{"compound": "TiSi", "space_group": "Pnma, No. 62", "system": "tungsten-for-silicon substitution", "method": "PBEsol on r2SCAN geometries", "remark": "not checked against measurements", "heat of solution of tungsten (references: bulk W and bulk Si) [eV]": 3.40}
{"compound": "phosphorus diffusion from below toward the Mo(111) surface", "system": "1.9 phosphorus atoms per square nanometre, from its most stable site 2.15 to 4.3 Å down to its most stable site on the surface", "method": "BEEF-vdW on rescaled rev-vdW-DF2 geometries", "remark": "not checked against measurements; run without spin, though it may be magnetic; metastable, as a structure with a displaced host atom lies over 1 eV lower; the saddle leads to a state with a displaced host atom; not the effective barrier, as the route passes a lower minimum that would trap the atom", "transition-state energy relative to the initial state, excluding zero-point energy [eV]": 0.14}
{"compound": "the (10-16)[1-210] symmetric tilt grain boundary in hcp Zr", "method": "RPBE", "remark": "the same calculation in r2SCAN missed its lab check", "GB energy [J m⁻²]": 0.669}
{"compound": "α-Ga2O3 (R-3c) with 1.56 at.% of the Ga sublattice occupied by In (6.5×10^20 cm^-3)", "system": "periodically repeated neutral dopants, lattice constants fixed at the undoped r2SCAN values, no SOC", "method": "TASK on r2SCAN geometries", "remark": "not checked against measurements", "zone-folding-corrected conduction-band group velocity relative to the undoped band's, at the Fermi level that one electron per dopant would give": 1, "spectral weight retained by the unfolded CB at the energy that one electron per dopant would fill it to [%]": 100, "In-derived fraction of the conduction band (CB) at the nominal Fermi level for one electron per impurity [%]": 1.3, "replaced-atom character of the undoped conduction band at the energy corresponding to a filling of one electron per dopant [%]": 0.9}
{"compound": "carbon substituting for oxygen together with added hydrogen near the amorphous HfO2/amorphous InGaZnO4 interface", "system": "3.7 Å from interface 2 on the amorphous InGaZnO4 side", "method": "HSE06", "remark": "one site in one model; includes a wider rearrangement of the stack; an unsure charge correction; not checked against measurements", "hydrogen binding energy (positive when bound, relative to the free atom) for a charge-conserving reaction at q = +4 [eV]": -0.64}
{"compound": "BN", "space_group": "F-43m", "system": "Mn on B's site, charge 0, spin 2, about D2d symmetry, nucleus: B with 4 N at 1.54 to 1.58 Å, 2.6 Å from the atom with the most spin, mean of 8 alike", "method": "HSE06", "remark": "the ground state is unsure", "site spin magnetisation (Voronoi-cell integration) [electrons]": 0.013, "s-projected spin magnetization within the atom's PAW sphere [electrons]": 0.003, "p-projected spin magnetization within the atom's PAW sphere [electrons]": 0.005}
{"compound": "Ge(OH)3-SiH3 + HO2⁻ reaction in aqueous solution (Ge–Si bond oxidation, SiGe cluster model)", "system": "extra explicit H2O: 3, etchant: 1 mol/L, reaction type: multistep oxidation", "method": "ωB97M-V/SMD//B3LYP-D4", "remark": "this method missed its lab check; ωB97M-V's barriers for Ge and SiGe are far above those from measured etch rates", "largest free energy barrier at 25 °C measured from the reactants or any preceding on- or off-pathway minimum [kJ/mol]": 79.2, "log₁₀(k_TST/s⁻¹) per bond (25 °C, [etchant] = 1 M)": -1.1}
{"compound": "near-interface Ge dangling bond with three Ge back-bonds at GeO2/Ge(001)", "system": "0.9 Å into the Ge from interface 1, total charge 0, reaction: Ge-H + NH3 → Ge-NH2 + H2", "method": "r2SCAN", "remark": "one path at one site in one model; an end point may not be fully relaxed; not checked against measurements", "energy of the final state relative to the initial state [eV]": 0.22}